Computed values

compound  symmetry  case  method  remark  result
Ge2As2Te5  P-3m1  Cd_Ge, substitution level 1/8  HSE06  doubtful: it includes the strain energy of another functional's geometry  substitution energy -0.58 eV
ZrSSe  P2/m  sheet, 2 layers  vdW-DF  -  me* 0.41 m_0
(111) pyrite-type rhodium dioxide surface  -  8.3 Å thick  HSE06  -  density of electronic states g(E) within roughly 0.2 eV on either side of the Fermi level 0.450 states/eV per atom
RuB  I41md  (110) surface, 6.0 Å film  PBEsol  -  surface formation energy 3.05 J/m2